We ran GFN1-xTB (tight binding) on Sn₂Ge₅C in Cmm2, #35 (-0.8% equibiaxial strain in (100)) and found that its strain energy per atom is 0.993 meV/atom and its mean in-plane stress (negative in compression) is -0.888 GPa.
When MnCo4Ga3 in R-3m (-3.6% biaxial strain in the (0001) plane) is calculated with SevenNet-0 (machine-learned potential), the strain energy per atom is 37.28 meV/atom and the mean in-plane stress (negative in compression) is -14.08 GPa.
When ZrSnO4 in I-4m2 (+2.4% biaxial strain in the (001) plane) is calculated with rigid-ion Morse (force field), the strain energy per atom is 20.27 meV/atom and the mean in-plane stress (negative in compression) is 9.513 GPa.
When Cs₂NaInI₄ in P2/m, #10 (+3% equibiaxial strain in (001)) is calculated with DFT (r2SCAN), the strain energy per atom is 3.422 meV/atom and the mean in-plane stress (negative in compression) is 0.373 GPa.